- inward diffusion of B at the Ru/Si-terminated CsCl-type RuSi(110) surface, 1.4 B atoms/nm², from its most stable site up to 2.15 Å deep to that 2.15 to 4.3 Å deep: r²SCAN+rVV10 on rescaled rev-vdW-DF2 geometries (remark: not checked against measurements; a host atom moved far off its site) overall activation energy (no ZPE) 3.25 eV
- amorphous oxide with a metal composition of In:Ga:Zn = 3:1:2, Ga atom (bonded to 4 O at 1.83 to 1.89 Å), defect-free, quenched sample 1: HSE06 on r²SCAN geometries (remark: such values missed their lab check; a learned potential made the glass) ⁷¹Ga C_Q -16.0 MHz
- SiI4(ads) on NiSi(111) with Ni/Si termination: rev-vdW-DF2 (remark: some starts fell apart, so it may be short-lived) shortest I-Si distance (adsorbate I, surface Si) 2.99 Å, largest I-Si bond length inside the adsorbate 2.54 Å
- amorphous SiO2 with 4.1 F per nm², ligand transfer F* + Si(CH3)4 → CH3* + SiF(CH3)3, which hands CH3 to a top Si atom (originally bonded to 3 O and 1 F), 1.45 nm² cell: transition-state theory on HSE06-D3(BJ)//r²SCAN+rVV10 (remark: r2SCAN+rVV10 missed its lab check on barriers; one patch of a glass that a learned potential made) log10 of the kinetic constant in s⁻¹ for the adsorbed molecule passing over the barrier at 150 °C -19.7, log10 of the kinetic constant in s⁻¹ for the adsorbed molecule passing over the barrier at 250 °C -13.6, log10 of the kinetic constant in s⁻¹ for the adsorbed molecule passing over the barrier at 350 °C -9.5